We ran DFT (r2SCAN) on Hf3 N4 Sc2 [P-3m1, #164] and found that its heat of formation is -1.9 eV atom⁻¹.
When As2 Fe3 Li5 O10 [P1, #1] is calculated with r2SCAN+U, the heat of formation is -1.8 eV atom⁻¹.
We ran DFT (r2SCAN) on Ti3Ru4Si [P4/mmm] and found that its heat of formation is -0.9 eV atom⁻¹.
When Co1 Mn2 Pb3 [Cmmm, #65] is calculated with DFT (r2SCAN), the heat of formation is 0.2 eV atom⁻¹.